Si–N bond cleavage in Si(OH)3-NHSi(OH)3 (a silicon nitride cluster model) by OH⁻ with N(CH3)4⁺ in aqueous solution, reactants plus 3 explicit H2O, preformed etchant complex conc. 1 M, associative mechanism by ωB97M-V/C-PCM//B3LYP-D4 (remark: this method missed its lab check; ωB97M-V's Si-N barriers are far below those from measured etch rates) -> ΔG‡ at 25 °C (maximum rise in G from the reactants or any prior minimum) 54.7 kJ mol⁻¹, per-bond log10 TST rate (rate in s⁻¹) for 1 M preassociated etchant at T = 25 °C 3.2
HfSiO4 (I41/amd), N on O's site next to Si on Hf's site, charge -2, spin 1/2, about C1 symmetry, nucleus: Si with 1 N at 1.68 Å and 2 O at 1.77 to 1.79 Å, part of the defect and with the most spin by r²SCAN on HSE06 geometries -> site spin magnetisation (Voronoi-cell integration) 0.627 electrons